DFT results

## CaLaY₂Te₄ (P2/m)
TM results
calculated energy gap: 0.00 eV

## CuAu-ordered copper indium sulfide (P4̄m2)
HSE06 results
calculated energy gap: 1.25 eV
experimental value: CuInS2 (phase not stated): band gap = 1.45 eV (photocathode material)

## CaAg₂S₂ (P3̄m1), pressurized to 5 GPa
PBEsol results
calculated energy gap: 0.87 eV

## C₁₆H₁₂N₂O₈PtS₄ (P1̄), pressurized to 4 GPa
HISS+SOC results
calculated energy gap: 2.17 eV

## Y3Al3In2N8 (P2/m)
r2SCAN results
calculated energy gap: 2.38 eV

## Y2Zn2Pb (P4/mbm)
r2SCAN results
calculated energy gap: 0.00 eV

## V₂Cu₃Pd₃ (Fmmm)
HSE06 results
calculated energy gap: 0.00 eV

## RbAgF₆ (R3̄)
HSE06 results
remark: doubtful: two programs disagree under PBEsol
calculated energy gap: 3.77 eV

## GeH₃BCl₅NSi (P2₁/m)
HSE06+D3(BJ) results
calculated energy gap: 6.23 eV

## monoclinic tungsten trioxide (P2₁/c)
GW (G0W0 from r²SCAN) results
calculated energy gap: 2.70 eV
experimental value: band gap = 2.7 eV (n-type)

## VSnIrS6 (Cm)
OFR2 results
calculated energy gap: 0.17 eV

## Rb₂NaBi (P6₃/mmc), lattice fixed to that of K₂NaBi
r²SCAN+D4 results
calculated energy gap: 0.50 eV

## NbCoNiAl (F4̄3m), ε_biax = -1.5% in the (001) plane
HSE06 results
calculated energy gap: 0.00 eV

## CF₃I (Cmce), pressurized to 0.5 GPa
HISS results
calculated energy gap: 5.07 eV

## In₃Al₃P₄As₂ (P3m1), ε_biax = +2% in the (0001) plane
rSCAN results
calculated energy gap: 1.36 eV

## In₃Al₂P₃As₂ (Cm)
HSE06 results
calculated energy gap: 1.83 eV

## GeSi₅ (P3̄m1)
PBEsol results
calculated energy gap: 0.24 eV

## orthorhombic lanthanum titanium trioxide, -0.8% axial strain in the [001] direction
PBEsol+DMFT results
calculated energy gap: 0.00 eV
experimental value: unstrained LaTiO3 (orthorhombic perovskite, Pbnm, Pnma): band gap = 0.2 eV

## Nb₄AgAlC₂ (P6̄m2)
BLYP results
calculated energy gap: 0.00 eV

## Ba₄TiRuO₈ (Cmmm), -1.5% axial strain in the [010] direction
HSE06 results
calculated energy gap: 1.77 eV

## MnGa2 (I4/mmm)
PBEsol results
calculated energy gap: 0.00 eV

## U₂Co₃Si (P6₃/mmc), ε_biax = +3.6% in the (0001) plane
HSE06 results
calculated energy gap: 0.00 eV

## C8H5ClN4 (P-1)
DSH+SOC results
calculated energy gap: 5.25 eV

## ZrSeTe (P1)
LDA results
calculated energy gap: 0.00 eV